First-principles data

| compound | space group | system | theory | remark | C_Q(¹¹B) [MHz] | asymmetry parameter η | spin-up minus spin-down electron count in the atom's Voronoi cell [electrons] | integrated s spin density inside the atomic PAW sphere [electrons] | p-orbital spin population in the atom's PAW sphere [electrons] |
|---|---|---|---|---|---|---|---|---|---|
| 3C-silicon carbide | F-43m | boron atom occupying a carbon lattice site (B_C), 3C polytype, charge +1, spin 1, about C3v symmetry, nucleus: B with 4 Si at 1.93 to 2.02 Å, part of the defect and with the most spin | hybrid DFT (HSE06) | the ground state is unsure | -2.18 | 0.00 | 0.621 | 0.017 | 0.357 |